(0001)-oriented AlN with NH2 (θ = 0.75) and NH3 (θ = 0.25) on separate top Al atoms, after F-for-NH2 substitution at an areal density of 1.0 × 10¹⁴ cm⁻², reaction NH2(surface) + 1/2 F2(g) → F(surface) + 1/2 N2(g) + H2(g), 1.00 nm^2 surface supercell | HSE06//r²SCAN+rVV10 (remark: not checked against measurements; the polar slab has an unscreened field) | mean reaction energy (from zero up to this coverage) -3.55 eV
initially bare Cu(110), after adsorbing 1.4 H per nm², reaction 1/2 H2(g) → H(surface), 0.72 nm² cell | rev-vdW-DF2//r²SCAN+rVV10 (remark: r2SCAN+rVV10 missed its lab check) | mean reaction energy (from zero up to this coverage) -0.13 eV